Simulation summary

PBEsol gives Ni2CrAl3O8 in R-3m a D(E) averaged from about 0.4 eV below to about 0.4 eV above E_F of 0.645 states/eV per atom, a spin polarization near E_F of -32.91 % and a maximum local spin moment of 2.725 μB. SevenNet-0 (machine-learned potential) gives NbTlF₈ in Amm2, orthorhombic a heat of formation of -2.45 eV atom⁻¹. HSE06 predicts that VAuF₆ in R3̄, rhombohedral has a theoretical direct gap E_g,dir of 2.018 eV. HSE06 gives FeCo2PtN in P4/mmm (at 12 GPa) a D(E) averaged from about 0.2 eV below to about 0.2 eV above E_F of 0.223 states/eV per atom, a spin polarization near E_F of -54.90 % and a maximum local spin moment of 3.202 μB. EAM (force field) gives Cu₃Ni₃Ti₂ in R32, rhombohedral a second-order elastic constant C44 of 42.11 GPa, an isotropic Poisson ratio (VRH) of 0.417, an isotropic aggregate V_P of 4.247 km s⁻¹, an aggregate shear-wave velocity V_S of 1.605 km s⁻¹ and a Debye temperature Θ_D from the average sound velocity of 229.5 K. r2SCAN gives HfTi₂SrO₆ in P6̄m2, hexagonal (remark: doubtful: the run may have ended in a false, metastable or unconverged electronic or spin state) a D(E) averaged from about 0.2 eV below to about 0.2 eV above E_F of 0.835 states/eV per atom, a spin polarization near E_F of 90.56 % and a maximum local spin moment of 0.865 μB. rVV10 predicts that C₅H₄F₂OS₂ in C2/c, monoclinic (under biaxial strain of +1% in the (100) plane) has a V/N of 12.8 Å^3/atom. HSE06 gives Al₂MnBa₂O₆ in R3̄m, rhombohedral a magnetization M of 0.45 Bohr magnetons per atom.